{"compound": "W2Ru2GeSi7", "space_group": "P4mm, No. 99", "method": "MACE-MPA-0 (machine-learned potential)", "softest optical mode frequency at q = 0 (negative if unstable) [cm-1]": 58.56}
{"compound": "calcium indium tin oxide CaIn2SnO6", "space_group": "R3, No. 146", "method": "HSE06", "softest optical mode frequency at q = 0 (negative if unstable) [cm-1]": 135.4}
{"compound": "A15 Mo3Al", "space_group": "Pm-3n", "method": "HSE06", "softest optical mode frequency at q = 0 (negative if unstable) [cm-1]": 165.8}
{"compound": "Zr4Ti4Si3Ge", "space_group": "I4mm, No. 107", "method": "MS1", "remark": "doubtful: it includes the strain energy of another functional's geometry", "ZrTiSi–ZrTiGe mixing energy (P4/nmm endmembers as reference) [meV per atom]": 0.158}
{"compound": "cesium scandium sulfide CsScS2", "space_group": "P63/mmc, No. 194", "method": "r2SCAN", "unit cell dimension a [angstrom]": 3.878, "c-axis lattice parameter [angstrom]": 15.90, "volumetric mass density [g cm⁻³]": 3.880, "mean nearest-neighbour distance [angstrom]": 2.830, "minimum first-shell distance around S [angstrom]": 2.630, "longest S–neighbour distance in the first coordination sphere [angstrom]": 2.630}
{"compound": "sodium cesium niobium oxide Na2CsNbO4", "space_group": "I-42m, No. 121", "system": "-3% biaxial strain in the (001) plane", "method": "PBEsol", "atomic volume [Å^3/atom]": 17.3}
{"compound": "Sn2AsS", "space_group": "R-3m, No. 166", "system": "-2.4% uniaxial strain along [11-20]", "method": "PET-OMat-S (machine-learned potential)", "remark": "without LO-TO splitting", "highest Γ-point phonon frequency [cm-1]": 158}
{"compound": "ScInSe2", "space_group": "P63/mmc", "system": "-1% biaxial strain in the (0001) plane", "method": "PET-OMat-S (machine-learned potential)", "remark": "without LO-TO splitting", "highest Γ-point phonon frequency [cm-1]": 284}
{"compound": "intermetallic SrMgPt2Al", "space_group": "I-4m2, No. 119", "method": "HSE06", "theoretical band gap [eV]": 0.00}
{"compound": "AgNiTe2", "space_group": "R-3m", "method": "SevenNet-l3i5 (machine-learned potential)", "compression modulus [GPa]": 66}
{"compound": "SbRh3", "space_group": "Pm-3m, No. 221", "system": "-2.4% biaxial strain in the (001) plane", "method": "SCAN", "atomic volume [Å^3/atom]": 14.6}
{"compound": "intermetallic Mg2Pb3", "space_group": "R-3m, No. 166", "system": "+1.2% shear strain between [0001] and [11-20]", "method": "PET-OMAD-S (machine-learned potential)", "energy relative to the unstrained structure [meV per atom]": -0.004, "shearing stress (τ) [GPa]": 0.009}
{"compound": "GeSiO4", "space_group": "Cmmm, No. 65", "method": "PET-OMAD-S+D3(BJ) (machine-learned potential)", "atomic volume [Å^3/atom]": 8.5}
{"compound": "BaPdO3", "space_group": "P6322", "system": "on the lattice of CaPdO3", "method": "PBEsol", "softest optical mode frequency at q = 0 (negative if unstable) [cm-1]": -178.8, "average ε_∞": 6.371, "direction-averaged n(0)": 2.524, "birefringence (n_e − n_o)": 0.674}
{"compound": "vanadium molybdenum nitride V3MoN4", "space_group": "P-6m2, No. 187", "method": "HISS+SOC", "theoretical band gap [eV]": 0.00}
{"compound": "calcium magnesium vanadium iodide CaMgVI6", "space_group": "P312, No. 149", "system": "-1% biaxial strain in the (0001) plane", "method": "HSE06+D3", "maximum atom-resolved spin moment [Bohr magnetons]": 2.673, "energy relative to the unstrained structure [meV per atom]": 1.295, "average in-plane normal stress (+ tensile, − compressive) [GPa]": -0.533}
{"compound": "MnP-type PtSi", "system": "-1.5% biaxial strain in the (100) plane", "method": "PBEsol", "remark": "without LO-TO splitting", "highest Γ-point phonon frequency [cm-1]": 411}
{"compound": "RbKS", "space_group": "F-43m", "method": "PET-MAD-S 1.6 (machine-learned potential)", "remark": "without LO-TO splitting", "highest Γ-point phonon frequency [cm-1]": 156}
{"compound": "palladium aluminum gallium oxide Pd3AlGa2O6", "space_group": "C2/m, No. 12", "method": "vdW-DF-cx", "remark": "doubtful: it includes the strain energy of another functional's geometry", "PdGaO2–PdAlO2 mixing energy (R-3m endmembers as reference) [meV per atom]": 4.055}
{"compound": "FeTaTeSe2", "space_group": "Pm, No. 6", "method": "rVV10", "remark": "not the ground state", "compression modulus [GPa]": 38}
{"compound": "yttrium scandium aluminum nitride Y3Sc2AlN6", "space_group": "P4/mmm, No. 123", "method": "PET-MAD-S 1.6 (machine-learned potential)", "formation enthalpy [eV per atom]": -1.76}
{"compound": "CsOsF6", "space_group": "R-3m", "method": "HSE06", "remark": "without LO-TO splitting", "highest Γ-point phonon frequency [cm-1]": 692}
{"compound": "In3SbSeS", "space_group": "Cmcm, No. 63", "method": "HSE06", "atomic volume [Å^3/atom]": 25.3}
{"compound": "Ba2LaFeO6", "space_group": "Fm-3m", "system": "on the lattice of Ba2ScFeO6", "method": "r2SCAN", "remark": "without LO-TO splitting", "highest Γ-point phonon frequency [cm-1]": 874}